First-principles data

C12H26O2 (P21/c) was studied in r2SCAN+rVV10, where its energy separation between the two highest valence bands equals 0.00 eV. Within r2SCAN, Lu₃O₄Br (Cmcm, No. 63) is found to have an energy separation between the two highest valence bands of 0.00 eV. CaCdSnO₄ (Imma, No. 74) was studied in r2SCAN, where its energy separation between the two highest valence bands equals 0.07 eV. BaSnF₆ (R3̄m, No. 166) was studied in r2SCAN, where its energy separation between the two highest valence bands equals 0.36 eV. Within r2SCAN+rVV10, AlTe (R3̄m, No. 166) is found to have an energy separation between the two highest valence bands of 1.23 eV. Within r2SCAN, Zn2SiO4 (I-42m) is found to have an energy separation between the two highest valence bands of 0.29 eV. Within r2SCAN, Sr₂SnF₈ (Cm, No. 8) is found to have an energy separation between the two highest valence bands of 0.00 eV. Within r2SCAN+rVV10, C11H10N2O4 (P-1) is found to have an energy separation between the two highest valence bands of 0.07 eV. Within r2SCAN+rVV10, C₁₂H₁₇NS (P2₁, No. 4) is found to have an energy separation between the two highest valence bands of 0.00 eV. Within r2SCAN, Rb₃Y₂(BO₃)₃ (Pna2₁, No. 33) is found to have an energy separation between the two highest valence bands of 0.00 eV. Rb₂TlPaF₈ (I4̄m2, No. 119) was studied in r2SCAN, where its energy separation between the two highest valence bands equals 1.22 eV. Within r2SCAN+rVV10, RbKCdBr₄ (P2₁/m, No. 11) is found to have an energy separation between the two highest valence bands of 0.00 eV. Within r2SCAN+rVV10, RbAtBr₄ (C2/c, No. 15) is found to have an energy separation between the two highest valence bands of 0.06 eV. ordered Rb₀.₅K₀.₅AsO₃ (C2/c, No. 15) was studied in r2SCAN, where its energy separation between the two highest valence bands equals 0.00 eV. RbMgInF₆ (Imma, No. 74) was studied in r2SCAN, where its energy separation between the two highest valence bands equals 0.00 eV. Within r2SCAN+rVV10, Cs₂Rb₂CdSb₂ (R3̄m, No. 166) is found to have an energy separation between the two highest valence bands of 0.26 eV. Within r2SCAN, PtSnO₄ (P2/m, No. 10) is found to have an energy separation between the two highest valence bands of 0.91 eV. Within r2SCAN, Ba3YIrO6 (R-3c) is found to have an energy separation between the two highest valence bands of 0.00 eV. Within r2SCAN+rVV10, CsLa2CuTeS3 (Cmcm) is found to have an energy separation between the two highest valence bands of 0.00 eV. Within r2SCAN, Li2Zr2Ir2SnGe (P-4m2) is found to have an energy separation between the two highest valence bands of 0.00 eV. Within r2SCAN, Sr₄Bi₃F₁₇ (P1, No. 1) is found to have an energy separation between the two highest valence bands of 0.01 eV. Zr₃Pt₄Sb₄ (I4̄2m, No. 121) was studied in r2SCAN, where its energy separation between the two highest valence bands equals 0.05 eV. Cs2PoCl6 (Fm-3m) was studied in r2SCAN+rVV10, where its energy separation between the two highest valence bands equals 0.46 eV. Within r2SCAN, Ca2BiSbO6 (R-3) is found to have an energy separation between the two highest valence bands of 1.11 eV. Within r2SCAN+rVV10, Sr₃Ce₂HfP₆ (C2/m, No. 12) is found to have an energy separation between the two highest valence bands of 0.00 eV. RbAgS (Cmcm, No. 63) was studied in r2SCAN+rVV10, where its energy separation between the two highest valence bands equals 0.32 eV. Cs₄AgIBr₂ (P2/m, No. 10) was studied in r2SCAN+rVV10, where its energy separation between the two highest valence bands equals 2.04 eV. LiSrN (Pnma, No. 62) was studied in r2SCAN, where its energy separation between the two highest valence bands equals 0.03 eV. Within r2SCAN, Mg₂OsH₄ (Cmcm, No. 63) is found to have an energy separation between the two highest valence bands of 0.13 eV. Within r2SCAN, Na₂Cu₂ThS₄ (C2/m, No. 12) is found to have an energy separation between the two highest valence bands of 0.33 eV. Within r2SCAN, BiCuGe₂S₆ (C2/c, No. 15) is found to have an energy separation between the two highest valence bands of 0.24 eV. Within r2SCAN+rVV10, Ag₂HgSiSe₄ (I4̄2m, No. 121) is found to have an energy separation between the two highest valence bands of 0.00 eV.